DFT results

When HfZrTiSe6 [P312] is calculated with OFR2 (remark: doubtful: it includes the strain energy of another functional's geometry), the E_f is -1.4 eV atom⁻¹. We ran DFT-r2SCAN on Mg2Zn3SSe4 [R3m] (under biaxial strain of -1.6% in the (10-10) plane) and found that its lowest optical-branch frequency at the BZ center (negative for an imaginary mode) is 35.88 cm⁻¹. When Zn2SSe [P-4m2] (under biaxial strain of +0.8% in the (001) plane) is calculated with DFT-r2SCAN, the length of lattice vector a is 3.942 angstrom, the c-axis lattice parameter is 10.93 angstrom, the ρ_calc is 4.726 g cm⁻³, the average nearest-neighbor distance ⟨dNN⟩ is 2.388 angstrom, the min. S–1NN distance is 2.357 angstrom and the longest center-to-vertex distance in the S coordination polyhedron is 2.357 angstrom. We ran WC on yttrium indium selenide (Y2InSe) [R-3m] and found that its calculated band gap is 0.0 eV. We ran DFT-r2SCAN on calcium chromium oxide (Ca2CrO4) [I4/mmm] and found that its E_f is -2.8 eV atom⁻¹. When indium gallium aluminum nitride (In3GaAlN5) [R3m] is calculated with DFT-r2SCAN, the E_f is -0.4 eV atom⁻¹. We ran DFT-r2SCAN on W2IrRu [I4/mmm] (remark: without LO-TO splitting) and found that its top zone-centre optical mode is 210 cm⁻¹. When the Zr-Ga compound Zr3Ga [P63/mmc] is calculated with DFT-r2SCAN, the electronic density of states near the Fermi level (within about 0.2 eV) is 0.825 states/eV per atom. We ran DFT-r2SCAN on ZrNi2Al [P63/mmc] and found that its bulk resistivity at room temperature is 23 μΩ-cm. We ran r2SCAN+D3(BJ) on BTe [P-3m1] and found that its ρ_calc is 5.460 g cm⁻³, its average nearest-neighbor distance ⟨dNN⟩ is 1.988 angstrom, its length of lattice vector a is 3.568 angstrom and its average Te-site bond length (3 nearest neighbors) is 2.300 angstrom. We ran DFT-HSE06 on TaAl [Cmcm] and found that its calculated band gap is 0.0 eV. In the lab, TaAl (phase not stated) shows a band gap of 0 eV (metallic, no gap). We ran DFT-r2SCAN on chalcopyrite CdSiSb2 and found that its electron band mass is 0.04 m0. When In2Ga2P3Sb [Amm2] is calculated with DFT-HSE06, the aggregate shear-wave velocity VS is 2.813 km/s and the Debye temperature (elastic) is 318.3 K. When Rb2LiIrI4Br2 [C2/m] is calculated with DFT-PBEsol, the electron band mass is 0.86 m0. When the Ca-Ag-Au compound Ca2Ag3Au [R-3m] (with the lattice vectors of Ca2Pd3Au) is calculated with AM05, the electronic density of states near the Fermi level (within about 0.2 eV) is 0.590 states/eV per atom. We ran PET-OMat-S (machine-learned potential) on TiIrFeGe [I-4m2] and found that its elastic constant C44 is 90.25 GPa, its Poisson's ratio νH in the Hill approximation is 0.340, its longitudinal sound speed in the polycrystalline material is 5.408 km/s, its aggregate shear-wave velocity VS is 2.664 km/s and its Debye temperature (elastic) is 373.1 K. We ran DFT-PBEsol on CsTlCu2Br3Cl [P1] and found that its electron band mass is 0.66 m0. When Bi2AsSeS [C2/m] is calculated with TM, the enthalpy of mixing ΔH_mix from the C2/m end members Bi2AsS2 and Bi2AsSe2 is 0.548 meV atom⁻¹. When CsKRb2Br4F4 [Amm2] is calculated with DFT-r2SCAN, the volume is 27 Å³ per atom. We ran DFT-r2SCAN on lithium silver strontium arsenide (Li3AgSr4As4) [I-42m] and found that its volume is 24 Å³ per atom. We ran SOGGA11 on strontium platinum oxide (Sr3PtO4) [I4/mmm] and found that its elastic constant C44 is -10.15 GPa. We ran DFT-r2SCAN on strontium lanthanum iron oxide (Sr2LaFeO6) [Fm-3m] (remark: not the ground state; without LO-TO splitting) and found that its top zone-centre optical mode is 759 cm⁻¹. When PbSTe [P63mc] is calculated with DFT (LDA) (remark: doubtful), the electronic density of states near the Fermi level (within about 0.2 eV) is 0.720 states/eV per atom. We ran r2SCAN+D3(BJ) on AlPS4 [I222] and found that its E_f is -0.8 eV atom⁻¹.